Computed values

Compound, Space group, Theory, Remark, ΔE_f [eV/atom]
K₂Se₃, Cmc2₁, DFT-PBE, -, -0.8
CdI2-type PtSe₂, -, DFT-PBEsol, doubtful: it includes the strain energy of another functional's geometry, -0.4
ordered Sn₀.₂₅Ge₀.₃₇₅Si₀.₃₇₅, P3m1, DFT-PBE, -, 0.1
ScSbSe2Te, R3m, PBE+D3(BJ), -, -0.8